r²SCAN+rVV10 gives TlAgHgTe2 in C2/m, No. 12 a mean Bader basin volume (Tl) of 29.4 Å³, a mean Bader basin volume (Ag) of 23.7 Å³, a mean Bader basin volume (Hg) of 28.9 Å³ and a mean Bader basin volume (Te) of 35.7 Å³.